Calculated properties

N-doped amorphous In-Ga-O (one N_O, In:Ga = 1:5), at the oxygen site bound to gallium at 1.85 and 1.86 Å and to indium at 2.18 Å before defect formation | HSE06 (relaxed in HSE06) (remark: a learned potential made the glass; not checked against measurements, and a related check on crystals missed; one site in one model) | E_CBM - E(+1/0) 0.67 eV | E_CBM - E(0/-1) 0.63 eV | E(+1/-1) - E_VBM 2.19 eV | E(+1/0) - E_VBM 2.18 eV | E(0/-1) - E_VBM 2.21 eV
single N-for-O substitution in an amorphous InGaZnO4 model obtained by cooling at 270 K ps⁻¹, O site originally coordinated by Ga (1.84 Å), two Zn (2.05 and 2.18 Å) and In (2.14 Å) | r2SCAN (remark: a learned potential made the glass; not checked against measurements, and a related check on crystals missed; a single hole may be bound too weakly; one site in one model) | E_CBM - E(0/-1) 0.74 eV | E(0/-1) - E_VBM 0.49 eV
O at an interstitial site in amorphous In-Ga-Zn oxide (In:Ga:Zn = 1:1:2 at. ratio), site geometry at q = 0: peroxide, O(1)–Ga 1.97, 2.05 Å, O(2)–Ga 1.92 Å, O(2)–Zn 1.95 Å | HSE06 (remark: a learned potential made the glass; not checked against measurements, and a related check on crystals missed; a single hole may be bound too weakly; one site in one model; includes a lasting rearrangement of the glass) | E_CBM - E(0/-1) 0.32 eV | E_CBM - E(-1/-2) 1.18 eV | E(0/-1) - E_VBM 2.19 eV | E(-1/-2) - E_VBM 1.33 eV
a-In-Ga-O (In:Ga = 1:1) containing an H_i defect, model 1 (180 atoms/cell) | DD-PBE0 (remark: a learned potential made the glass; not checked against measurements) | E_CBM − ε(+1/-1) for the lowest-energy site at each q (hydride only at q = -1) -0.63 eV | depth of the thermodynamic transition level ε(+1/-1) below the CBM, using the most stable site for each charge -0.39 eV
F on O's site in amorphous In-Zn oxide (In:Zn = 1:2), at an O site originally bonded to Zn at 1.96 Å, Zn at 2.03 Å, In at 2.06 Å, In at 2.46 Å | HISS (remark: a learned potential made the glass; not checked against measurements; one site in one model) | E_CBM - E(+1/-1) -0.50 eV
an O vacancy in amorphous In-Ga-Zn oxide (In:Ga:Zn = 4:1:1), mean over 3 sites with 3 In + 1 Zn around the O site | HSE06 (remark: a learned potential made the glass; not checked against measurements; the RPA puts such levels lower in energy; leaves out sites that trap nothing; some of its traps are shallow in r2SCAN, and may ionise in a larger cell) | trap depth below EC of the (+2/0) level, after any downhill migration hop in each charge state -0.81 eV
self-trapped holes (a peroxide at charge +2) in amorphous In-Ga-Zn oxide (In:Ga:Zn = 1:2:1), on atoms within a few Å of an O site at the top of the valence band, originally bonded to Zn at 1.89 Å, Zn at 1.92 Å, Zn at 1.94 Å | HISS (remark: a learned potential made the glass; not checked against measurements, and a related check on crystals missed; a single hole may be bound too weakly; one site in one model; includes a lasting rearrangement of the glass) | E_CBM - E(+2/+1) 1.81 eV | E(+2/+1) - E_VBM 1.96 eV
H at an interstitial site in amorphous In-Ga-Zn oxide (In:Ga:Zn = 3:1:1 at. ratio), site-averaged | r2SCAN (remark: a learned potential made the glass; not checked against measurements; the RPA puts such levels lower in energy) | charge transition level ε(+1/-1) below the CBM with the -1 state restricted to the hydride -1.29 eV
vacancy of B beside a vacancy of N in free-standing monolayer h-BN | rev-vdW-DF2 (remark: the conduction band edge is a weakly bound state; an unsure charge correction; such values missed their lab check) | E_CBM - E(-1/-2) -1.13 eV
an interstitial O2 molecule in amorphous In-Ga-Zn oxide (In:Ga:Zn = 5:1:3), at a site beside a void where it rests at charge 0 as a triplet O2 molecule, with O bonded to no metal, and O bonded to no metal | r2SCAN (remark: a learned potential made the glass; not checked against measurements, and a related check on crystals missed; one site in one model; includes a lasting rearrangement of the glass) | E_CBM - E(0/-2) 0.04 eV | E_CBM - E(-1/-2) -0.11 eV
substitutional N at the O site in a-InGaZnO with In:Ga:Zn = 3:2:1, at the oxygen site bound to gallium at 1.86 and 1.95 Å and to indium at 2.15 Å before defect formation | DD-PBE0 (remark: a learned potential made the glass; not checked against measurements, and a related check on crystals missed; one site in one model) | E_CBM - E(+1/-1) 0.99 eV | E(+1/-1) - E_VBM 2.40 eV
defect of charge +2 consisting of holes self-trapped as a peroxide in an amorphous oxide of indium, gallium and zinc in the atomic ratio 10:1:1, on atoms up to a few Å from an O site at the VB top, whose original bonds measured 1.89 Å to Ga and 2.10, 2.25 and 2.38 Å to In | HSE06 (relaxed in HSE06) (remark: a learned potential made the glass; not checked against measurements, and a related check on crystals missed; one site in one model; includes a lasting rearrangement of the glass) | E_CBM - E(+2/0) 1.22 eV | E_CBM - E(+2/+1) 0.86 eV | E(+2/0) - E_VBM 0.98 eV | E(+2/+1) - E_VBM 1.34 eV
substitutional Cl at the O site in a-InGaZnO with In:Ga:Zn = 1:3:2, original O-site coordination: 1 Ga + 3 Zn at 1.89, 1.99, 1.99 and 2.00 Å, respectively | HSE06 (remark: a learned potential made the glass; not checked against measurements; one site in one model; the ion has left its site, so it's more like an interstitial near a neutral vacancy; includes a lasting rearrangement of the glass) | E_CBM - E(+1/-1) -0.71 eV
H at an interstitial site in amorphous In-Ga-Zn oxide (In:Ga:Zn = 2:1:2 at. ratio), sample-averaged | HSE06 (relaxed in HSE06) (remark: a learned potential made the glass; not checked against measurements; the RPA puts such levels lower in energy) | E_CBM − ε(+1/-1) for the lowest-energy site at each q (hydride only at q = -1) -1.03 eV
a-Ga-Zn-O (Ga:Zn = 5:1) containing an O_i defect, site optimized at q = 0 to a peroxide unit, with Ga neighbors 1.94 and 2.03 Å from one O and 1.91 and 2.08 Å from the other | HSE06 (relaxed in HSE06) (remark: a learned potential made the glass; not checked against measurements, and a related check on crystals missed; one site in one model; a lower form of another sort isn't counted) | E_CBM - E(0/-1) 1.35 eV | E_CBM - E(-1/-2) 2.30 eV | E(0/-1) - E_VBM 1.99 eV | E(-1/-2) - E_VBM 1.05 eV
O at an interstitial site in amorphous In-Ga-Zn oxide (In:Ga:Zn = 1:4:1 at. ratio), peroxo site (q = 0 geometry), O(1)–In 2.19/2.19 Å, O(2)–Ga 1.87 Å, O(2)–In 2.27 Å | HSE06 (relaxed in HSE06) (remark: a learned potential made the glass; not checked against measurements, and a related check on crystals missed; the RPA puts such levels lower in energy; one site in one model; includes a lasting rearrangement of the glass) | E_CBM - E(0/-2) 1.42 eV
V_O defect in amorphous In-Ga oxide, In/Ga = 1/2, model 7 (180 atoms/cell) | HISS (remark: a learned potential made the glass; not checked against measurements) | depth of the thermodynamic transition level ε(+2/0) below the CBM, using the most stable site for each charge -0.14 eV
substitutional F at the O site in a-InGaZnO with In:Ga:Zn = 4:2:3, oxygen position formerly bound to gallium (1.80 Å), zinc (1.89 Å) and indium (2.14 Å) | HSE06 (remark: a learned potential made the glass; not checked against measurements; one site in one model; the ion has left its site, so it's more like an interstitial near a neutral vacancy) | E_CBM - E(+1/-1) -0.66 eV
an interstitial O2 molecule in amorphous In-Ga oxide (In:Ga = 3:1), at a site beside a void where it rests at charge 0 as a triplet O2 molecule, with O bonded to no metal, and O bonded to In at 2.49 Å | DD-PBE0 (remark: a learned potential made the glass; not checked against measurements, and a related check on crystals missed; one site in one model) | E_CBM - E(0/-2) 0.42 eV | E_CBM - E(0/-1) 0.61 eV | E_CBM - E(-1/-2) 0.24 eV
a-In-Zn-O (In:Zn = 5:1) containing an O_i defect, at a site where it rests at charge 0 as a peroxide ion, with O bonded to In at 2.24 Å, In at 2.26 Å, In at 2.48 Å, and O bonded to Zn at 1.99 Å, In at 2.16 Å, In at 2.47 Å | DD-PBE0 (remark: a learned potential made the glass; not checked against measurements, and a related check on crystals missed; a single hole may be bound too weakly; one site in one model; a lower form of another sort isn't counted) | E_CBM - E(0/-1) 0.27 eV | E_CBM - E(-1/-2) 1.40 eV | E(0/-1) - E_VBM 2.25 eV | E(-1/-2) - E_VBM 1.12 eV
substitutional Cl at the O site in a-InGaZnO with In:Ga:Zn = 2:2:1, where the host O had one 1.86 Å bond to Ga and two bonds to In of 2.09 and 2.23 Å | r2SCAN (remark: a learned potential made the glass; not checked against measurements; one site in one model; in a larger cell the conduction band may take its electrons; the ion has left its site, so it's more like an interstitial near a neutral vacancy) | E_CBM - E(+1/-1) -0.72 eV
V_O defect in amorphous Ga-Zn oxide, Ga/Zn = 1/5, site-averaged | HSE06 (remark: a learned potential made the glass; not checked against measurements; the RPA puts such levels lower in energy) | E_CBM - E(+2/0) 0.38 eV | trap depth below EC of the (+2/0) level, after any downhill migration hop in each charge state 0.17 eV | EC − ε(+2/0), both charge states at one site 0.45 eV
single O2 molecule in an interstitial position in amorphous 1:1 In-Zn oxide, void-adjacent site whose q = 0 configuration is triplet O2 with neither O metal-bound | HSE06 (remark: a learned potential made the glass; not checked against measurements, and a related check on crystals missed; one site in one model) | E_CBM - E(0/-2) 1.01 eV | E_CBM - E(0/-1) 2.07 eV | E_CBM - E(-1/-2) -0.05 eV
a-In-Zn-O (In:Zn = 2:1) containing an H_i defect, model 1 (168 atoms/cell) | DD-PBE0 (remark: a learned potential made the glass; not checked against measurements) | E_CBM − ε(+1/-1) for the lowest-energy site at each q (hydride only at q = -1) -1.00 eV | depth of the thermodynamic transition level ε(+1/-1) below the CBM, using the most stable site for each charge -0.32 eV